DFT results

Formula	Theory	Remark	Energy in the hcp hollow less that in the fcc hollow [eV]
Pb monomer on Ru(0001)	r²SCAN+rVV10	the program warned about an electronic state	-0.023